According to a mean-field microkinetic model on RPBE//rev-vdW-DF2 (worse than guessing on published processes), thermal ALD of NiSi on Ni/Si-terminated NiSi(010) (axes b < a < c) from Ni(CO)$_{4}$, then SiH$_{2}$Cl$_{2}$ (doses: 10 Pa for 2 s then 100 Pa for 10 s, with 5 s purges) (remark: this model missed its lab check; growth from the precursor alone may be false; the model has no sink for the precursor's carbon, so any that stays limits growth; saturation is unsure, as dense layers rebuild the surface; no growth of NiSi; that may be false, as this functional puts deposition too far uphill; not yet steady) has a net per-cycle Ni growth at 100 °C of 0.066 atoms/nm² and a net per-cycle Si growth at 100 °C of 0.033 atoms/nm².
According to a mean-field microkinetic model on optB88-vdW//rev-vdW-DF2 (worse than guessing on published processes), Ni grown by thermal ALD on Ni(111) from Ni(dmap)2/(CH3)2NNH2 (doses: 10 Pa for 2 s then 100 Pa for 10 s, with 5 s purges, dmap: 1-dimethylamino-2-propoxide) (remark: this model missed its lab check; the model has no sink for the precursor's carbon, so any that stays limits growth; self-limited growth, with solid C favoured; the precursor alone deposits more if its residues can form a compound; growth that counts as self-limited may still rise with the dose) has a net per-cycle Ni growth at 300 °C of 7.8 atoms/nm².
At the level of a mean-field microkinetic model on optB88-vdW//rev-vdW-DF2 (worse than guessing on published processes), AB-type thermal ALD of Ni$_{2}$Si (A = Ni(CO)$_{4}$, B = SiH$_{3}$CH$_{3}$) on the Ni-terminated δ-Ni$_{2}$Si(100) surface in the b < a < c cell setting (doses: 10 Pa for 2 s then 100 Pa for 10 s, with 5 s purges) (remark: this model missed its lab check; growth from the precursor alone may be false; the model has no sink for the precursor's carbon, so any that stays limits growth; saturation is unsure, as dense layers rebuild the surface; unlimited, CVD-like growth from an endless supply of gas, off the film's composition, with solid C favoured) shows a net per-cycle Ni growth at 200 °C of 130000 atoms/nm² and a net per-cycle Si growth at 200 °C of 260000 atoms/nm².